DFT results

ScMgAg3 [No. 63]
functional: r²SCAN
electric field gradient (EFG) Vzz at scandium nuclei: 0.56 ×10²¹ V/m²
η of the EFG at Sc: 0.35
unsigned quadrupole coupling constant (QCC) of Sc: 2.99 MHz
highest-frequency Sc NQR line: 0.632 MHz
electric field gradient (EFG) Vzz at magnesium nuclei: 0.46 ×10²¹ V/m²
η of the EFG at Mg: 0.32

YCo2B2 [No. 15]
functional: r²SCAN
electric field gradient (EFG) Vzz at boron nuclei: 0.95 ×10²¹ V/m²
η of the EFG at B: 0.32
unsigned quadrupole coupling constant (QCC) of B: 0.932 MHz
highest-frequency B NQR line: 0.474 MHz

Na2Ag2NiCl6 [No. 12]
functional: r2SCAN+U+rVV10
electric field gradient (EFG) Vzz at nickel nuclei: -2.89 ×10²¹ V/m²
η of the EFG at Ni: 0.01
unsigned quadrupole coupling constant (QCC) of Ni: 11.3 MHz
highest-frequency Ni NQR line: 5.67 MHz

ScZr2Co2 [No. 127]
functional: r²SCAN
electric field gradient (EFG) Vzz at scandium nuclei: 4.72 ×10²¹ V/m²
η of the EFG at Sc: 0.00
unsigned quadrupole coupling constant (QCC) of Sc: 25.1 MHz
highest-frequency Sc NQR line: 5.38 MHz
electric field gradient (EFG) Vzz at zirconium nuclei: 5.92 ×10²¹ V/m²
η of the EFG at Zr: 0.32

Ca2Rh5B2Bi [No. 127]
functional: r²SCAN
electric field gradient (EFG) Vzz at calcium nuclei: 2.75 ×10²¹ V/m²
η of the EFG at Ca: 0.86
unsigned quadrupole coupling constant (QCC) of Ca: 2.72 MHz
highest-frequency Ca NQR line: 0.536 MHz
electric field gradient (EFG) Vzz at boron nuclei: -0.58 ×10²¹ V/m²
η of the EFG at B: 0.92

Ag6MgS4 [No. 137]
functional: r²SCAN
electric field gradient (EFG) Vzz at magnesium nuclei: 0.51 ×10²¹ V/m²
η of the EFG at Mg: 0.00
unsigned quadrupole coupling constant (QCC) of Mg: 2.44 MHz
highest-frequency Mg NQR line: 0.732 MHz
electric field gradient (EFG) Vzz at sulfur nuclei: 3.29 ×10²¹ V/m²
η of the EFG at S: 0.44

BaCeI4 [No. 15]
functional: r2SCAN+U
electric field gradient (EFG) Vzz at barium nuclei: 4.10 ×10²¹ V/m²
η of the EFG at Ba: 0.67
unsigned quadrupole coupling constant (QCC) of Ba: 23.4 MHz
highest-frequency Ba NQR line: 12.5 MHz

Sc2VGaN [No. 123]
functional: r²SCAN
electric field gradient (EFG) Vzz at nitrogen nuclei: -0.05 ×10²¹ V/m²
η of the EFG at N: 0.00
unsigned quadrupole coupling constant (QCC) of N: 0.025 MHz
highest-frequency N NQR line: 0.019 MHz

SrCu2GeP [No. 107]
functional: r²SCAN
electric field gradient (EFG) Vzz at phosphorus nuclei: 5.17 ×10²¹ V/m²
η of the EFG at P: 0.00

MnNbTe5 [Cmcm]
functional: r2SCAN+rVV10
electric field gradient (EFG) Vzz at manganese nuclei: -1.42 ×10²¹ V/m²
η of the EFG at Mn: 0.69
unsigned quadrupole coupling constant (QCC) of Mn: 11.3 MHz
highest-frequency Mn NQR line: 3.15 MHz
electric field gradient (EFG) Vzz at niobium nuclei: 1.60 ×10²¹ V/m²
η of the EFG at Nb: 0.40

hollandite-type KIr4O8 [No. 87]
functional: r²SCAN
electric field gradient (EFG) Vzz at potassium nuclei: 1.96 ×10²¹ V/m²
η of the EFG at K: 0.00
unsigned quadrupole coupling constant (QCC) of K: 2.85 MHz
highest-frequency K NQR line: 1.43 MHz

Sr3SbN [P63/mmc]
functional: r2SCAN+rVV10
electric field gradient (EFG) Vzz at strontium nuclei: 5.90 ×10²¹ V/m²
η of the EFG at Sr: 0.27
unsigned quadrupole coupling constant (QCC) of Sr: 43.5 MHz
highest-frequency Sr NQR line: 7.21 MHz
electric field gradient (EFG) Vzz at antimony nuclei: 7.17 ×10²¹ V/m²
η of the EFG at Sb: 0.00